Calculations on AuLi2O2V in P-3m1 with DFT (r2SCAN) yield a Li–O nearest-neighbor distance of 1.97 angstrom, a V–O nearest-neighbor distance of 2.01 angstrom and a Li–Au nearest-neighbor distance of 2.70 angstrom.

Calculations on Bi3Pd12Zn in P4/mmm with DFT (r2SCAN) yield a nearest-neighbour Pd–Pd distance of 2.73 angstrom, a Pd–Zn nearest-neighbor distance of 2.73 angstrom and a Pd–Bi nearest-neighbor distance of 2.81 angstrom.

With DFT (r2SCAN), we obtain for Rh6VW in P-6m2 a V–Rh nearest-neighbor distance of 2.66 angstrom, a nearest-neighbour Rh–Rh distance of 2.67 angstrom and a W–Rh nearest-neighbor distance of 2.67 angstrom.

With r2SCAN+rVV10, we obtain for C4H7N3O4S in P21/c a H–N nearest-neighbor distance of 1.01 angstrom, a H–O nearest-neighbor distance of 1.01 angstrom, a C–H nearest-neighbor distance of 1.08 angstrom, a C–N nearest-neighbor distance of 1.32 angstrom and an O–S nearest-neighbor distance of 1.45 angstrom.

Calculations on BiCo2La6 in Immm with DFT (r2SCAN) yield a La–Co nearest-neighbor distance of 2.54 angstrom and a La–Bi nearest-neighbor distance of 3.26 angstrom.

With DFT (r2SCAN), we obtain for La2Cu4Ge3As in P4mm a Cu–Ge nearest-neighbor distance of 2.43 angstrom, a Cu–As nearest-neighbor distance of 2.51 angstrom, a La–As nearest-neighbor distance of 3.24 angstrom and a La–Ge nearest-neighbor distance of 3.24 angstrom.

With DFT (r2SCAN), we obtain for AlLa2Pt3Si4 in P-4m2 a Pt–Si nearest-neighbor distance of 2.44 angstrom, an Al–Si nearest-neighbor distance of 2.57 angstrom and a La–Si nearest-neighbor distance of 3.22 angstrom.

Calculations on Cu7Y2 in R-3m with DFT (r2SCAN) yield a nearest-neighbour Cu–Cu distance of 2.49 angstrom and an Y–Cu nearest-neighbor distance of 2.91 angstrom.